Formula & Functional & Minimum Mo-Mo distance [Å] \\
\hline
Σ79 (11 1 6)[11-2] symmetric tilt grain boundary in bcc Mo & r2SCAN & 2.38 \\